crystal	symmetry	method	net moment [μB per atom]
Ba2EuI6	P-62m	r²SCAN+rVV10	0.8